MFM capacitor at V = 0 (film: Pca21 Hf0.5Zr0.5O2 (001), both electrodes: W (110)), 8 cation planes thick, ordered alloy, bcc W strained to fit the film, abrupt single-domain model, polarization relative to cubic fluorite, Ta replacing the metal in the top electrode's first plane, P pointing away from the top interface; PBEsol on r²SCAN+rVV10 geometries (remark: not checked against measurements); out-of-plane electric field in the film (negative when opposite to the polarization) 3.4 MV/cm
(001)-oriented polar orthorhombic Hf0.5Zr0.5O2 (space group Pca2_1) between short-circuited nitrogen-terminated TiN(111) electrodes, film 8 cation planes thick, ordered alloy, rock-salt TiN strained in-plane to the film, abrupt one-domain model, polarization measured against cubic fluorite, O depleted by 1/2 per outermost cation at the top interface, polarization away from the top interface; r²SCAN+rVV10 (remark: not checked against measurements); out-of-plane electric field in the film (negative when opposite to the polarization) 10.8 MV/cm
polar o-phase (Pca21) Hf0.5Zr0.5O2(001) with RuAl(110) top and bottom contacts shorted together, 8 cation planes thick, ordered alloy, CsCl-type RuAl strained to fit the film, abrupt single-domain model, polarization counted from cubic fluorite, with 1/2 O removed for each outermost cation at its top interface, polarized away from the top interface; PBEsol on r²SCAN+rVV10 geometries (remark: not checked against measurements); out-of-plane electric field in the film (negative when opposite to the polarization) 2.0 MV/cm
shorted metal/ferroelectric/metal capacitor with P4mm BaTiO3 (001) on SrO-ended SrRuO3(001) (bottom) and under SrO-ended SrMoO3(001) (top), 17 cation planes thick, ending in TiO2, cubic perovskite SrRuO3 and cubic perovskite SrMoO3 strained to fit the film, abrupt single-domain model, polarized away from the top interface; PBEsol on r²SCAN+rVV10 geometries (remark: not checked against measurements; sensitive to the k-mesh; sensitive to spin; a band edge is near the Fermi level in r2SCAN+rVV10, so carriers may spill into the film); out-of-plane electric field in the film (negative when opposite to the polarization) -0.8 MV/cm